DFT results

compound, space group, method, result
tetragonal Zr3Pd4Bi2Sb2, I-42m, r²SCAN, number of electrons in occupied 4d states per Zr atom 2.9; barycentre of the filled part of the Zr 4d band referenced to the valence band edge Ev -2.43 eV; number of electrons in occupied 4d states per Pd atom 9.2; barycentre of the filled part of the Pd 4d band referenced to the valence band edge Ev -3.86 eV; number of electrons in occupied 6s states per Bi atom 1.7; barycentre of the filled part of the Bi 6s band referenced to the valence band edge Ev -11.19 eV
Nb3SeI6Br, P3m1, r2SCAN+rVV10, electron effective mass 1.30 m0
trigonal NaTb(SO4)2·H2O, P3121, r2SCAN shifted to the HSE06 gap, long-wavelength refractive index 1.61; electronic contribution to the dielectric constant 2.59; n at 589 nm 1.62; long-wavelength birefringence 0.037; birefringence value (Δn) at λ = 589 nm 0.039; Abbe number Vd 78
monoclinic Y3Cu2In4, C2/m, r²SCAN, width of the hyperbolic region 0.00 eV; mean imaginary part of the interband dielectric function from 800 to 2500 nm 28
triclinic La6IrI10, P-1, r2SCAN+rVV10, number of electrons in occupied 5d states per La atom 2.0; barycentre of the filled part of the La 5d band referenced to the valence band edge Ev -3.08 eV; number of electrons in occupied 4f states per La atom 0.2; barycentre of the filled part of the La 4f band referenced to the valence band edge Ev -2.80 eV; number of electrons in occupied 5d states per Ir atom 7.7; barycentre of the filled part of the Ir 5d band referenced to the valence band edge Ev -2.98 eV
AgIn2S3Cl, R-3m, r²SCAN, number of electrons in occupied 4d states per Ag atom 9.8; barycentre of the filled part of the Ag 4d band referenced to the valence band edge Ev -2.71 eV; number of electrons in occupied 5s states per In atom 0.9; barycentre of the filled part of the In 5s band referenced to the valence band edge Ev -5.91 eV; number of electrons in occupied 5p states per In atom 1.5; number of electrons in occupied 3p states per S atom 4.7
Y2Ir4Ga3Al, P-4m2, r²SCAN, density of states at the Fermi level with spin-orbit coupling 0.43 per eV per atom
orthorhombic Pb2B5O9Br, Pnn2, r²SCAN, number of electrons in occupied 6s states per Pb atom 1.9; barycentre of the filled part of the Pb 6s band referenced to the valence band edge Ev -5.28 eV; number of electrons in occupied 6p states per Pb atom 0.9; barycentre of the filled part of the Pb 6p band referenced to the valence band edge Ev -2.77 eV; number of electrons in occupied 2p states per B atom 1.1; barycentre of the filled part of the B 2p band referenced to the valence band edge Ev -5.56 eV
BiCu2Te2, P63/mmc, r2SCAN+rVV10, unscreened Drude plasma frequency ħω_p 3.37 eV; lowest plasmon energy 16.23 eV; solar absorptance αs (opaque) 42 %; luminous transmittance of a 10 nm thick film 16 %; width of the hyperbolic region 0.00 eV; mean imaginary part of the interband dielectric function from 800 to 2500 nm 24
tetragonal CrAu6Zn, P4/mmm, r²SCAN, net magnetization 0.00 μ_B/atom
hexagonal SrAu5, P6/mmm, r²SCAN, unscreened Drude plasma frequency ħω_p 6.25 eV; minimum unscreened ħω_p over polarizations 5.12 eV; negative of the ratio of the real to the imaginary part of the permittivity at 633 nm 0.29; solar absorptance αs (opaque) 33 %; luminous transmittance of a 10 nm thick film 41 %; width of the hyperbolic region 0.00 eV
tetragonal SrAm2Se4, I-42d, r2SCAN+rVV10, average Bader charge of Sr 1.47 e; average Bader charge of Am 1.61 e; average Bader charge of Se -1.17 e
monoclinic K2SrThSe4, P2/m, r2SCAN+rVV10, electron effective mass along b 0.53 m0; electron effective mass along [101] 0.69 m0; electron effective mass along a direction 2° from [10−1] 3.4 m0
orthorhombic V6WRu, Amm2, r²SCAN, avg. Bader vol. (V) 11.4 Å3; avg. Bader vol. (W) 19.8 Å3; avg. Bader vol. (Ru) 19.8 Å3
tetragonal Ba2RuCuN, P4/mmm, r2SCAN+rVV10, Im ε_inter at ħω = 3 eV 7.0; Im ε_inter at ħω = 5 eV 3.3
orthorhombic ordered Ba0.5Ca0.5Ga2, Imm2, r²SCAN, stiffness coefficient c11 87.7 GPa; stiffness coefficient c12 24.3 GPa; stiffness coefficient c13 26.5 GPa; stiffness coefficient c22 89.3 GPa; stiffness coefficient c23 28.6 GPa; stiffness coefficient c33 73.0 GPa
Ti5GaTe2, I4/mcm, r²SCAN, saturation magnetic polarisation Js 0.046 T; spin polarization at the Fermi level 18 %
triclinic KHg2InF8, P-1, r2SCAN shifted to the HSE06 gap, RI at 589 nm (vibration direction 47° from a) 1.60; RI at 589 nm (vibration direction 43° from a) 1.61; principal refractive index at 589 nm (axis inclined 40° to c) 1.68
monoclinic La3Au7Si4, C2/m, r²SCAN, density of states at the Fermi level with spin-orbit coupling 0.36 per eV per atom
monoclinic K2MgU2Te6, C2/m, r2SCAN+rVV10, density of states at the Fermi level with spin-orbit coupling 0.20 per eV per atom
orthorhombic Mg3Ga11, Immm, r²SCAN, real part of the dielectric function at 633 nm -39; dielectric loss factor ε″ at 633 nm wavelength 40
monoclinic K3Cu8S6, C2/m, r²SCAN, electronic DOS at the Fermi energy 0.34 per eV per atom
monoclinic Er(OH)2Br, P21/m, r2SCAN+rVV10, hole mass 5° off the a-axis 0.75 m0; hole effective mass along b 3.4 m0; mh* (5° from c*) 7.0 m0
ScGaO3, R-3, r²SCAN, E_f -2.92 eV per atom